Computed values

Calculations on NiPdGe<sub>2</sub> [P2<sub>1</sub>/m] with DFT-r2SCAN yield a shear modulus μ of 56 GPa and a Young's modulus E of 149 GPa.
With HSE06 with spin-orbit coupling, we obtain for Ga<sub>8</sub>SbAs<sub>7</sub> [F-43m] an energy gap E<sub>g</sub> from HSE06 with spin-orbit interaction of 0.76 eV and an E<sub>inv</sub> (HSE06, negative for inverted bands) of 0.76 eV.
With DFT-r2SCAN, we obtain for Nb<sub>2</sub>VC<sub>2</sub> [R3m] (spin-orbit: if heavy) a r2SCAN resistivity of a square wire of width 8 nm at 300 K, including any spin-orbit correction of 31.9 uOhm cm.
Calculations on NiV3S6 [P-1] with DFT-r2SCAN yield a shear modulus μ of 31 GPa and a Young's modulus E of 81 GPa.